First-principles data

zircon-type HfSiO4, nearest-neighbor F_O–Ti_Hf pair, charge -1, spin 1, about Cs symmetry, nucleus: O with 1 Si at 1.61 Å, 1 Hf at 2.13 Å and 1 Ti at 2.26 Å, 2.26 Å from the atom with the most spin by hybrid DFT (HSE06) => principal component of A(¹⁷O) with the smallest absolute value 3.59 MHz, ¹⁷O principal hyperfine coupling constant (middle by magnitude) 3.61 MHz, principal component of A(¹⁷O) with the largest absolute value 4.09 MHz, core contribution to the ¹⁷O Fermi contact term -0.12 MHz
β-Ga2O3 (C2/m), nearest-neighbor Fe_Ga–Zn_Ga pair, charge +1, spin 3/2, on the Ga site with 4 O at a mean 1.84 Å and the Ga site with 6 O at a mean 2.00 Å, about C1 symmetry, nucleus: O with 1 Fe at 1.72 Å, 1 Zn at 2.07 Å and 1 Ga at 2.10 Å, 1.72 Å from the atom with the most spin by hybrid DFT (HSE06) (remark: the ground state is unsure) => principal component of A(¹⁷O) with the smallest absolute value 14.8 MHz, ¹⁷O principal hyperfine coupling constant (middle by magnitude) -15.2 MHz, principal component of A(¹⁷O) with the largest absolute value -36.5 MHz, core contribution to the ¹⁷O Fermi contact term 10.9 MHz
monoclinic HfO2, nearest-neighbor N_O–Cu_i pair, charge -1, spin 1/2, on the O site with 4 Hf at a mean 2.20 Å, about C1 symmetry, nucleus: O with 1 Cu at 1.97 Å and 3 Hf at 2.10 to 2.20 Å, 1.97 Å from the atom with the most spin by hybrid DFT (HSE06) (remark: this charge is never the stable one) => principal component of A(¹⁷O) with the smallest absolute value -12.6 MHz, ¹⁷O principal hyperfine coupling constant (middle by magnitude) -12.9 MHz, principal component of A(¹⁷O) with the largest absolute value -44.0 MHz, core contribution to the ¹⁷O Fermi contact term 8.35 MHz
alpha-quartz SiO2 (P3_221), nearest-neighbor Al_Si–Na_i pair, charge +1, spin 1/2, about C1 symmetry, nucleus: O with 2 Si at 1.61 to 1.62 Å, 4.97 Å from the atom with the most spin by hybrid DFT (HSE06) (remark: HSE06, which gave the structure, may spread the hole too far) => principal component of A(¹⁷O) with the smallest absolute value -1.72 MHz, ¹⁷O principal hyperfine coupling constant (middle by magnitude) -1.89 MHz, principal component of A(¹⁷O) with the largest absolute value -7.53 MHz, core contribution to the ¹⁷O Fermi contact term 1.48 MHz
m-ZrO2, nearest-neighbor Ge_Zr–v_O pair, charge -1, spin 1/2, on the O site with 3 Zr at a mean 2.09 Å, about C1 symmetry, nucleus: O with 1 Ge at 1.88 Å and 2 Zr at 2.05 to 2.16 Å, 1.88 Å from the atom with the most spin by hybrid DFT (HSE06) => principal component of A(¹⁷O) with the smallest absolute value -12.2 MHz, ¹⁷O principal hyperfine coupling constant (middle by magnitude) -13.5 MHz, principal component of A(¹⁷O) with the largest absolute value -29.9 MHz, core contribution to the ¹⁷O Fermi contact term 3.55 MHz
HfZrO4 (Pc), nearest-neighbor Ga_Hf–W_Hf pair, polar orthorhombic phase, Hf and Zr in alternate (001) planes, charge 0, spin 1/2, about C1 symmetry, nucleus: O with 1 W at 1.94 Å, 1 Hf at 2.22 Å and 1 Zr at 2.22 Å, 1.94 Å from the atom with the most spin by hybrid DFT (HSE06) => principal component of A(¹⁷O) with the smallest absolute value 8.25 MHz, ¹⁷O principal hyperfine coupling constant (middle by magnitude) 10.2 MHz, principal component of A(¹⁷O) with the largest absolute value -18.0 MHz, core contribution to the ¹⁷O Fermi contact term 4.89 MHz
rutile (TiO2), nearest-neighbor Al_Ti–H_i pair, charge +1, spin 1/2, about C1 symmetry, nucleus: O with 1 Al at 1.94 Å and 2 Ti at 2.14 to 2.16 Å, with the most spin by hybrid DFT (HSE06) => principal component of A(¹⁷O) with the smallest absolute value 76.5 MHz, ¹⁷O principal hyperfine coupling constant (middle by magnitude) 77.6 MHz, principal component of A(¹⁷O) with the largest absolute value -313 MHz, core contribution to the ¹⁷O Fermi contact term 111 MHz
hexagonal La2O3 (P-3m1), Y on La's site next to Y on La's site, charge -1, spin 1/2, about C1 symmetry, nucleus: O with 1 Y at 2.27 Å and 3 La at 2.33 to 2.46 Å, 4.62 Å from the atom with the most spin by hybrid DFT (HSE06) (remark: the defect's images may have set the spin's place) => principal component of A(¹⁷O) with the smallest absolute value 0.79 MHz, ¹⁷O principal hyperfine coupling constant (middle by magnitude) 0.83 MHz, principal component of A(¹⁷O) with the largest absolute value -9.10 MHz, core contribution to the ¹⁷O Fermi contact term 2.30 MHz
sapphire (Al2O3), nearest-neighbor Y_Al–v_Al pair, charge 0, spin 1/2, about C1 symmetry, nucleus: O with 3 Al at 1.87 to 1.98 Å, with the most spin by hybrid DFT (HSE06) (remark: a lower, rearranged state exists) => principal component of A(¹⁷O) with the smallest absolute value 70.7 MHz, ¹⁷O principal hyperfine coupling constant (middle by magnitude) 70.8 MHz, principal component of A(¹⁷O) with the largest absolute value -305 MHz, core contribution to the ¹⁷O Fermi contact term 105 MHz
rocksalt MgO, nearest-neighbor Li_Mg–v_Mg pair, charge -1, spin 1, about C2v symmetry, nucleus: O with 5 Mg at 2.02 to 2.07 Å, 3.06 Å from the atom with the most spin, mean of 2 alike by hybrid DFT (HSE06) => principal component of A(¹⁷O) with the smallest absolute value -0.10 MHz, ¹⁷O principal hyperfine coupling constant (middle by magnitude) 1.42 MHz, principal component of A(¹⁷O) with the largest absolute value -13.7 MHz, core contribution to the ¹⁷O Fermi contact term 4.49 MHz
α-quartz GeO2 (P3121), vacancy of Ge next to a vacancy of O, charge +1, spin 1/2, about C1 symmetry, nucleus: O with 1 Ge at 1.77 Å, with the most spin by hybrid DFT (HSE06) => principal component of A(¹⁷O) with the smallest absolute value 101 MHz, ¹⁷O principal hyperfine coupling constant (middle by magnitude) 104 MHz, principal component of A(¹⁷O) with the largest absolute value -313 MHz, core contribution to the ¹⁷O Fermi contact term 118 MHz